Simulation summary

| Formula | Space group | System | Theory | Remark | Result |
|---|---|---|---|---|---|
| Ni3Cu4 | I4/mmm, no. 139 | neutral Ni monovacancy (next to 4 Cu and 8 Ni), supercell of 35 atoms | BEEF-vdW | doubtful | spin polarisation near the Fermi level -24.57 %; total spin moment per cell 3.681 μB |
| Y2Ni4ZnAs3 | P-4m2, no. 115 | - | GGA-PBEsol | - | average DOS within approximately ±0.4 eV of the Fermi level 0.552 states/eV per atom |
| ordered Hf0.6Zr0.4S0.2Se1.8 | P3m1, no. 156 | neutral Se monovacancy (site 8 of 9), relative to the pure elements, supercell of 45 atoms | MACE-MPA-0+D3(BJ) (machine-learned potential) | - | formation energy E_f 3.14 eV |
| MgAgZn2(1 0 0) surface | I-4m2, no. 119 | 6.1 Å thick layer | GGA-PBEsol | doubtful: the cell's symmetry or starting geometry may have kept it from a lower structure | work function φ 4.07 eV |